First-principles data

r2SCAN run on CsRbLi2Mg2O4 (Cm) finished: average distance between Cs and its 20 nearest neighbours = 3.390 Å, average distance between Rb and its 20 nearest neighbours = 3.352 Å
r2SCAN run on CsLiMgO2 (C2/m) finished: average distance between Cs and its 20 nearest neighbours = 3.440 Å